Calculated properties

## Na4CsI5 (space group Immm)
DFT-r2SCAN results
hole eff. mass (directional harmonic avg.): 1.186 m_0

## ZnAlPSe (space group R3m)
DFT-PBEsol results
hole eff. mass (directional harmonic avg.): 0.296 m_0
arithmetic mean of the Voigt and Reuss shear moduli: 37.58 GPa
aggregate Young's modulus Y (VRH): 96.75 GPa
C11: 133.8 GPa
C12: 50.74 GPa

## Li2BaTe2 (space group I4/mmm)
DFT-PBEsol results
hole eff. mass (directional harmonic avg.): 0.445 m_0
arithmetic mean of the Voigt and Reuss shear moduli: 18.45 GPa
aggregate Young's modulus Y (VRH): 46.54 GPa
C11: 68.22 GPa
C12: 10.59 GPa

## Ba4Cd2BiAs3 (space group Cm)
DFT-r2SCAN results
hole eff. mass (directional harmonic avg.): 0.266 m_0
highest zone-center phonon frequency of the computed cell: 154.7 1/cm
Ba2CdBi2–Ba2CdAs2 mixing energy (Cmc21 endmembers as reference): 8.921 meV/atom

## BeHgZn2S4 (space group R3m)
mBEEF results
hole eff. mass (directional harmonic avg.): 0.600 m_0

## NaIrS2 (space group P3m1)
DFT-PBEsol results
hole eff. mass (directional harmonic avg.): 0.960 m_0

## MgAg2SnS4 (space group P-42m)
MGGAC results
hole eff. mass (directional harmonic avg.): 0.635 m_0

## SrYAgSe3 (space group Cmcm)
DFT-r2SCAN results
hole eff. mass (directional harmonic avg.): 0.478 m_0